DFT results

low-density amorphous structure of InGaZnO₄ at 5.53 grams per cubic centimetre, O atom (neighbours Ga at 1.86 Å (which has 3 O), Zn at 2.04 Å (5 O), Zn at 2.05 Å (4 O), Zn at 2.06 Å (5 O); 2.8 Å from the defect) at an O vacancy (charge +1; the missing O was bonded to 2 In and 1 Ga; nearest metals Ga at 1.8 Å, In at 2.4 Å, In at 3.0 Å, Zn at 3.1 Å and In at 3.4 Å)
functional: HSE06 on r2SCAN geometries
remark: a learned potential made the glass; it may ionize in a larger cell; this form is never the stable one in HSE06
s-orbital spin population in the atom's PAW sphere: 0.010 electrons
atomic p spin population (PAW sphere): 0.065 electrons